PBEsol predicts that monoclinic TaNb5V2C4 (space group Pm, No. 6) has a density of states N(E) averaged over approximately E_F ± 0.4 eV of 0.488 states/eV per atom.